Computed values

WTaNbAl9 in Fmm2 by DFT-LDA => formation energy from the elements -0.3 eV/atom
Ti<sub>6</sub>GaSi in Pm-3 by PET-OMat-S (machine-learned potential) => formation energy from the elements -0.4 eV/atom
MgAg<sub>2</sub>SnS<sub>4</sub> in I-42m by hybrid DFT (HSE06) (remark: doubtful: it includes the strain energy of another functional's geometry) => formation energy from the elements -0.6 eV/atom
BaPtWO6 in P312 by DFT-LDA => formation energy from the elements -2.2 eV/atom
ordered In<sub>0.5</sub>Ga<sub>0.5</sub>Se<sub>0.5</sub>S<sub>0.5</sub> in Pm by PET-OMAD-S (machine-learned potential) => formation energy from the elements -0.4 eV/atom
RbMgBi in P4/nmm by PET-OMat-S (machine-learned potential) => formation energy from the elements -0.5 eV/atom
PtPd<sub>2</sub>Al in Fmmm by rMS-RPBEl (remark: doubtful: it includes the strain energy of another functional's geometry) => formation energy from the elements -0.7 eV/atom
AuScS<sub>2</sub> in R-3m by WC => formation energy from the elements -1.2 eV/atom
calcium selenate in I4<sub>1</sub>/amd by vdW-DF-cx (remark: doubtful: it includes the strain energy of another functional's geometry) => formation energy from the elements -1.8 eV/atom; vs lab value: CaSeO4 (phase not stated): formation enthalpy -1112.1 kJ/mol (powder, 298 K, solution calorimetry)
LaMn<sub>2</sub>Ga<sub>2</sub> in I4/mmm by hybrid DFT (HSE06) (remark: not the ground state) => formation energy from the elements -0.4 eV/atom
SnHgSe<sub>2</sub> in P6<sub>3</sub>mc by SevenNet-0 (machine-learned potential) (remark: doubtful: it includes the strain energy of another functional's geometry) => formation energy from the elements -0.2 eV/atom
LiRuF<sub>6</sub> in R-3 by MS2 (remark: doubtful: it includes the strain energy of another functional's geometry) => formation energy from the elements -2.0 eV/atom
AgCu<sub>3</sub>Pt<sub>2</sub> in P3m1 by SCAN => formation energy from the elements -0.1 eV/atom
Na<sub>2</sub>ScCl<sub>5</sub> in P4/mmm by WC => formation energy from the elements -2.0 eV/atom
ordered W<sub>0.5</sub>Mo<sub>0.5</sub> in Cmmm by GAM => formation energy from the elements 0.0 eV/atom
NiPt<sub>2</sub> in I4/mmm by BEEF-vdW => formation energy from the elements -0.1 eV/atom